Simulation summary

According to DFT-HSE06, orthorhombic V2NiSi2 [#71] (on the lattice of Nb2NiSi2) (remark: without LO-TO splitting) has a highest zone-center phonon frequency of 473 cm-1.

According to DFT (LDA), hexagonal NiCN2 [#187] (remark: doubtful: it includes the strain energy of another functional's geometry) has a formation energy of 0.1 eV/atom.

At the DFT-PBEsol level, Li2Ga2Se3Te [C2] shows a volume of 24 Å³/atom.

According to DD-RSH-CAM, Cs2RbScF6 [Fm-3m] has a computed smallest direct gap of 12.81 eV.

At the PBEsol+DMFT level, half-Heusler VCoSn shows a largest lasting moment of a d shell in the paramagnet of 0.092 μB and a largest instantaneous moment of a d shell of 1.946 μB.

At the DFT-PBEsol level, SrMgAsO4F [C2/c] shows a formation energy of -2.6 eV/atom.

At the DFT (LDA) level, AuAg [P4/nmm] shows a volume of 16 Å³/atom.

At the DFT-HSE06 level, monoclinic Na3Ag2F4Br [#8] shows a mean electron effective mass of 0.48 m_e.